Calculated properties

crystal	symmetry	system	method	result	lab value
CaPb2O3	Pnma	-	phonons at Γ and the response to a field (r²SCAN)	static permittivity, as AMSET was given it 13.0; polar phonon's effective energy 45 meV	-
Ba5Ta4O15	P-3m1	temperature: 300	Boltzmann equation in the hybrid HSE06	mean lattice thermal conductivity at 300 K by the Boltzmann equation in HSE06 2.58 W/(m K); lattice thermal conductivity in its worst direction at 300 K by the Boltzmann equation in HSE06 1.72 W/(m K); ratio of the best direction's lattice thermal conductivity to the worst's at 300 K by the Boltzmann equation in HSE06 1.76; mean width of the phonons, as a share of their frequency, at 300 K by the Boltzmann equation in HSE06 2.32 %; share of the lattice thermal conductivity that is tunnelling between modes at 300 K by the Boltzmann equation in HSE06 18.00 %	-
NbICl3	Immm	(0 1 3) slab	r²SCAN+rVV10	surface energy 0.1 J/m²	-
SrPdIn4	Cmcm	-	r²SCAN	shear modulus 28 GPa; Young's modulus 73 GPa	-
ordered BeTe0.75Se0.25	P-4m2	-	r²SCAN+rVV10	density 4.92 g/cm³; energy above competing phases 28 meV/atom; cohesive energy 3.77 eV/atom	-
β-MoSi2	P6222	(11-21) surface	r²SCAN	surface energy 2.1 J/m²	-
CuMg2AlSe4	I-42m	(102) surface	r²SCAN	surface energy 0.5 J/m²	-
rutile TiO2	P4_2/mnm	-	HSE	electronic permittivity 6.01; lowest optical vibration at Γ 74 cm⁻¹; highest vibration at Γ, with the longitudinal shift 828 cm⁻¹	electronic permittivity = 7.3 (rutile, square of refractive index)
Ca3Au	Pnma	-	r²SCAN	bulk modulus 27 GPa	-
cubic pyrochlore Ca2Nb2O7	-	-	r²SCAN	bulk modulus 155 GPa	-
K2WO4	C2/m	-	r²SCAN	electronic permittivity by r2SCAN 2.58	-
Nb4GaC2	P6_3/mmc	-	Meep, on r²SCAN	wire-grid extinction ratio at 365 nm 34.1 dB; wire-grid transmittance at 365 nm 64 %	-